Computed values

Task: estimate the rev-vdW-DF2 result for the reaction CH3C(CH)(CH3)NH2* → CH3C(C)(CH3)NH2* + H* on Ru(0001).
Answer: length of the breaking C-H bond in the transition state 1.58 Å, ν_imag of the transition state (magnitude, slab frozen) 762 cm-1, Q_ads^TS (Bader, net) -0.39 e and zero-point energy contribution to the forward activation barrier -0.11 eV